DFT results

Li on Ga's site next to interstitial H in β-Ga2O3 [C2/m] (on the Ga site with 4 O neighbours at a mean 1.84 Å, net spin 1 μB at charge 0 and 0 μB at charge -1) was studied in HSE06 + one-dimensional multiphonon theory (remark: the carrier changes its orbital on the way; the host also self-traps holes; from an extrapolated curve; near or past the s-wave limit, so it only shows fast capture; such values missed their lab check badly, and real capture can be far faster), where its direct multiphonon capture cross-section at 300 K (hole capture at charge -1) equals 1.3e-13 cm², its direct multiphonon capture cross-section at 150 K (hole capture at charge -1) equals 2.7e-13 cm², its direct multiphonon capture cross-section at 450 K (hole capture at charge -1) equals 8.4e-14 cm², its direct multiphonon capture coefficient at 300 K (hole capture at charge -1) equals 7.9e-07 cm³/s and its activation energy of the capture cross-section near 300 K (hole capture at charge -1) equals -0.03 eV. A platinum substitutional paired with a nitrogen substitutional in elemental silicon (net magnetization 0 μB (q = +1), 1 μB (q = 0)) was studied in HISS + one-dimensional multiphonon theory with HSE06 coupling (remark: one charge is never the lowest (negative U); from an extrapolated curve; other routes probably dominate; such values missed their lab check badly, and real capture can be far faster), where its direct multiphonon capture cross-section at 300 K (electron capture at charge +1) equals 3e-23 cm². A vacancy on the oxygen sublattice paired with carbon substituting for oxygen in corundum (aluminium oxide) (net magnetization 1 μB (q = +3), 0 μB (q = +2)) was studied in HISS + one-dimensional multiphonon theory with HSE06 coupling (remark: it has rearranged away from the named sites; one charge is never the lowest (negative U); the repulsion is overstated; such values missed their lab check badly, and real capture can be far faster), where its direct multiphonon capture cross-section at 300 K (hole capture at charge +2) equals 1.3e-23 cm². Within r2SCAN + one-dimensional multiphonon theory with HSE06 coupling, a vacancy on the aluminum sublattice paired with scandium substituting for aluminum in aluminium nitride (net magnetization 3 μB (q = 0), 2 μB (q = -1)) (remark: the spin is unsure; other routes probably dominate; depends on where the coupling is taken; such values missed their lab check badly, and real capture can be far faster) is found to have a direct multiphonon capture cross-section at 300 K (hole capture at charge -1) of 5.6e-16 cm². Within r2SCAN + one-dimensional multiphonon theory with HSE06 coupling, interstitial H in α-quartz GeO2 [P3121] (net spin 1 μB at charge 0 and 0 μB at charge -1) (remark: one charge is never the lowest (negative U); one vibration describes it poorly; such values missed their lab check badly, and real capture can be far faster) is found to have a direct multiphonon capture cross-section at 300 K (electron capture at charge 0) of 1.2e-17 cm². Pt on Zr's site in monoclinic ZrO2 [P21/c] (net spin 1 μB at charge -3 and 0 μB at charge -4, in a metastable form at charge -4) was studied in DD-r2SCAN + one-dimensional multiphonon theory with HSE06 coupling (remark: one charge is never the lowest (negative U); it has rearranged away from the named sites; a lower electronic state was found; the repulsion is overstated; such values missed their lab check badly, and real capture can be far faster), where its direct multiphonon capture cross-section at 300 K (electron capture at charge -3) equals 3.2e-21 cm². Fe on Al's site in rhombohedral LaAlO3 [R-3c] (net spin 4 μB at charge +1 and 5 μB at charge 0) was studied in r2SCAN + one-dimensional multiphonon theory with HSE06 coupling (remark: the carrier changes its orbital on the way; from an extrapolated curve; such values missed their lab check badly, and real capture can be far faster), where its direct multiphonon capture cross-section at 300 K (hole capture at charge 0) equals 1.7e-15 cm². Within r2SCAN + one-dimensional multiphonon theory with HSE06 coupling, Co on Mg's site in MgO [Fm-3m] (net spin 2 μB at charge +1 and 3 μB at charge 0, in a metastable form at charge +1) (remark: a lower electronic state was found; other routes probably dominate; such values missed their lab check badly, and real capture can be far faster) is found to have a direct multiphonon capture cross-section at 300 K (hole capture at charge 0) of 5.2e-19 cm². Within DD-r2SCAN + one-dimensional multiphonon theory with HSE06 coupling, aluminum substituting for carbon in 4H-carborundum (k-type C site, M = 1 μB (q = +2), M = 2 μB (q = +1), metastable structure at q = +1) (remark: the same atoms are lower as another defect; the spin is unsure; other routes probably dominate; such values missed their lab check badly, and real capture can be far faster) is found to have a direct multiphonon capture cross-section at 300 K (electron capture at charge +2) of 6.2e-21 cm². Ag on Zn's site next to a vacancy of Zn in wurtzite ZnO [P63mc] (net spin 1 μB at charge 0 and 0 μB at charge -1) was studied in r2SCAN + one-dimensional multiphonon theory with HSE06 coupling (remark: depends on the cell's size; from an extrapolated curve; such values missed their lab check badly, and real capture can be far faster), where its direct multiphonon capture cross-section at 300 K (electron capture at charge 0) equals 6.6e-21 cm². Within r2SCAN + one-dimensional multiphonon theory with HSE06 coupling, nitrogen substituting for oxygen paired with nitrogen substituting for oxygen in monoclinic hafnium dioxide (O sites: CN = 3 to Hf, d_avg = 2.08 Å, and CN = 3 to Hf, d_avg = 2.08 Å, M = 0 μB (q = 0), 1 μB (q = -1), metastable at q = -1) (remark: it has rearranged away from the named sites; one charge is never the lowest (negative U); such values missed their lab check badly, and real capture can be far faster) is found to have a direct multiphonon capture cross-section at 300 K (electron capture at charge 0) of 7.3e-17 cm². Au on Zn's site in zinc-blende ZnS [F-43m] (net spin 1 μB at charge 0 and 0 μB at charge -1) was studied in r2SCAN + one-dimensional multiphonon theory with HSE06 coupling (remark: from an extrapolated curve; other routes probably dominate; such values missed their lab check badly, and real capture can be far faster), where its direct multiphonon capture cross-section at 300 K (hole capture at charge -1) equals 1.1e-16 cm². Mg on Ti's site in anatase TiO2 [I41/amd] (net spin 2 μB at charge +2 and 1 μB at charge +1) was studied in DD-r2SCAN + one-dimensional multiphonon theory with HSE06 coupling (remark: the same atoms are lower as another defect; the host also self-traps holes; from an extrapolated curve; such values missed their lab check badly, and real capture can be far faster), where its direct multiphonon capture cross-section at 300 K (hole capture at charge +1) equals 6.2e-16 cm². Calcium substituting for gallium paired with beryllium substituting for gallium in gallium(III) nitride (net magnetization 1 μB (q = -1), 0 μB (q = -2)) was studied in r2SCAN + one-dimensional multiphonon theory with HSE06 coupling (remark: the pair isn't bound at some charges; from an extrapolated curve; other routes probably dominate; such values missed their lab check badly, and real capture can be far faster), where its direct multiphonon capture cross-section at 300 K (hole capture at charge -2) equals 7.6e-15 cm². Within HSE06 + one-dimensional multiphonon theory, N on O's site next to a vacancy of Zn in InGaZnO4 [P2/m] (with its cations ordered, on the O site with 3 In + 1 Zn neighbours at a mean 2.12 Å, and after taking an electron on the O site with 2 Ga + 2 Zn neighbours at a mean 1.99 Å, net spin 0 μB at charge +3 and 1 μB at charge +2) (remark: it has rearranged away from the named sites; the same atoms are lower as another defect; from an extrapolated curve; other routes probably dominate; such values missed their lab check badly, and real capture can be far faster) is found to have a direct multiphonon capture cross-section at 300 K (electron capture at charge +3) of 8.6e-15 cm², a direct multiphonon capture cross-section at 150 K (electron capture at charge +3) of 2e-14 cm², a direct multiphonon capture cross-section at 450 K (electron capture at charge +3) of 5e-15 cm², a direct multiphonon capture coefficient at 300 K (electron capture at charge +3) of 2e-07 cm³/s and an activation energy of the capture cross-section near 300 K (electron capture at charge +3) of -0.03 eV. Within HSE06 + one-dimensional multiphonon theory, titanium substituting for hafnium in ordered Hf0.5Zr0.5O2 [Pc, No. 7] (net magnetization 0 μB (q = 0), 1 μB (q = -1)) (remark: such values missed their lab check badly, and real capture can be far faster) is found to have a direct multiphonon capture cross-section at 300 K (electron capture at charge 0) of 1.6e-16 cm², a direct multiphonon capture cross-section at 150 K (electron capture at charge 0) of 1.3e-16 cm², a direct multiphonon capture cross-section at 450 K (electron capture at charge 0) of 2.4e-16 cm², a direct multiphonon capture coefficient at 300 K (electron capture at charge 0) of 1.4e-09 cm³/s and an activation energy of the capture cross-section near 300 K (electron capture at charge 0) of 0.02 eV.